First-principles data

A neutral hafnium-on-tungsten antisite defect in HfTiW₄ (F-43m, #216) (24-atom simulation cell) was studied in GGA-PBE, where its mean outward shift of the defect site's first shell of neighbours equals 0.044 Å and its largest shift of a host atom equals 0.053 Å.

A neutral niobium vacancy (next to 2 C and 4 N) in TiNb₄CN₄ (C2/m, #12) (30-atom simulation cell) was studied in GGA-PBEsol, where its mean outward shift of the defect site's first shell of neighbours equals 0.005 Å and its largest shift of a host atom equals 0.147 Å.

A neutral As-on-P antisite in Ga2AlPAs2 (I-4m2) (30-atom cell) was studied in GGA-PBEsol, where its mean outward shift of the defect site's first shell of neighbours equals 0.069 Å and its largest shift of a host atom equals 0.069 Å.

A neutral Te vacancy (site 1 of 4) in BiSbSTe2 (P1) (30-atom cell) was studied in PBE+D3(BJ), where its mean outward shift of the defect site's first shell of neighbours equals -0.248 Å and its largest shift of a host atom equals 0.511 Å.

Within GGA-PBEsol, a neutral lead-on-selenium antisite defect in Pb₃MgSe₂Te₂ (R-3m, #166) (32-atom simulation cell) is found to have a mean outward shift of the defect site's first shell of neighbours of 0.062 Å and a largest shift of a host atom of 0.259 Å.

Within LDA, a neutral phosphorus vacancy in Mg₄P₂Se (P4/mmm, #123) (28-atom simulation cell) is found to have a mean outward shift of the defect site's first shell of neighbours of 0.202 Å and a largest shift of a host atom of 0.213 Å.

Within GGA-PBEsol, a neutral oxygen vacancy (site 1 of 2) in Li₂TaNbO₆ (R3, #146) (40-atom simulation cell) is found to have a mean outward shift of the defect site's first shell of neighbours of 0.053 Å and a largest shift of a host atom of 0.130 Å.

Within r²SCAN, the neutral vacancy in Nb (32-atom simulation cell) is found to have a mean outward shift of the defect site's first shell of neighbours of -0.158 Å and a largest shift of a host atom of 0.158 Å.